DFT results

r2SCAN+rVV10//rev-vdW-DF2 run on iodine-assisted abstraction NH₃* + I* → NH₂* + HI* on Mo(321) precovered with 6.3 I per nm², lateral cell area: 1.11 nm² (remark: not checked against measurements; an adsorbed state may be short-lived) finished: reaction energy E_rxn, non-interacting separate adsorbates = 1.23 eV
rev-vdW-DF2 run on surface reaction CH₃CH₂I_ads → C₂H₅_ads + I_ads on Ir(111) with 2.9 × 10¹⁴ cm⁻² of preadsorbed PF₃, lateral cell area: 1.03 nm² (remark: not checked against measurements) finished: reaction energy E_rxn, non-interacting separate adsorbates = -1.18 eV
r2SCAN+rVV10//rev-vdW-DF2 run on reaction Rh(acac)(cod)* + O* → Rh(CH3C(O)CHC(CH2)O)(cod)* + OH* on Rh(100), acac: acetylacetonate, cod: 1,5-cyclooctadiene (remark: this method puts whole depositions too far uphill; a bond is so stretched that an adsorbate may be little more than its pieces) finished: reaction energy E_rxn, non-interacting separate adsorbates = -0.32 eV
r2SCAN+rVV10//rev-vdW-DF2 run on the reaction CH3Br* → CH3* + Br* on Si-terminated HfSi(210) (axes b < c < a) (remark: not checked against measurements) finished: reaction energy E_rxn, non-interacting separate adsorbates = -1.33 eV
optB88-vdW//rev-vdW-DF2 run on the reaction N2O* → NO* + N* on Ru(0001) precovered with 1.3 cod per nm², 1.59 nm² cell, cod: 1,5-cyclooctadiene (remark: not checked against measurements) finished: reaction energy E_rxn, non-interacting separate adsorbates = -2.18 eV
optB88-vdW//rev-vdW-DF2 run on the reaction RuF5* + AlH2* → RuF4* + AlH2F* on Al/Ru-terminated RuAl(110) (remark: this method puts whole depositions too far uphill) finished: reaction energy E_rxn, non-interacting separate adsorbates = -2.51 eV
RPBE//rev-vdW-DF2 run on elementary step Al(CH₃)₂ClF* → Al(CH₃)₂F* + Cl* on D0₂₃-type ZrAl₃(110) with Al termination (remark: this method puts whole depositions too far uphill) finished: reaction energy E_rxn, non-interacting separate adsorbates = 0.04 eV